DFT results

Crystal; Space group; System; Functional; Remark; Surface energy [J m⁻²]; experimental value
tetragonal AgAuHf; P4/mmm, no. 123; (110) facet, 9.9 Å thick; GGA-PBEsol; -; 1.4; -
rhombohedral MgSSeZn; R3m, no. 160; (11-20) facet, 4.0 Å thick; GGA-PBEsol; -; 0.4; -
rhombohedral KS2Sm; R-3m, no. 166; (11-20) facet, 4.1 Å thick; GGA-PBEsol; -; 0.6; -
cubic CrNb3; Fm-3m, no. 225; (110) facet, 4.5 Å thick; SOGGA; -; 2.6; -
LaInOSe2; P4/nmm; (100) surface, 4.1 Å film; PET-MAD-S 1.6 (machine-learned potential); -; 0.4; -
La2ZnTiO6; P21/c; (010) surface, 11.2 Å film; GGA-PBEsol; -; 1.1; -
tetragonal Hf2NiTa; P4/mmm, no. 123; (110) facet, 13.2 Å thick; r²SCAN; -; 2.0; -
tetragonal CoSiSr; P4/nmm, no. 129; (100) facet, 9.7 Å thick; r²SCAN+rVV10; -; 1.3; -
tetragonal Ru3Ta5; P4/mmm, no. 123; (110) facet, 9.0 Å thick; MACE-MPA-0 (machine-learned potential); -; 2.3; -
Ta2VO6; P-31m; (11-20) surface, 10.3 Å film; HSE; doubtful: it includes the strain energy of another functional's geometry; 1.4; -
tetragonal PtZn3; I4/mmm, no. 139; (100) facet, 9.5 Å thick; r²SCAN; -; 1.3; -
orthorhombic AlAuCaSr; Amm2, no. 38; (110) facet, 6.2 Å thick; GGA-PBEsol; -; 0.7; -
trigonal IrRu; P-3m1, no. 164; (10-10) facet, 4.7 Å thick; GGA-PBEsol; -; 3.0; -
ThCr2Si2-type Co2Si2Sm; -; (101) facet, 3.6 Å thick; GGA-PBEsol; -; 2.2; -
rutile O2Ti; P4_2/mnm, no. 136; (110) facet, 9.8 Å thick; r²SCAN; -; 1.0; O2Ti (rutile, P42/mnm): mean surface energy 2.2 J/m² (calorimetry)
hexagonal NbNi2; P6_3/mmc, no. 194; (10-10) facet, 12.3 Å thick; BEEF-vdW; doubtful: it includes the strain energy of another functional's geometry; 2.4; -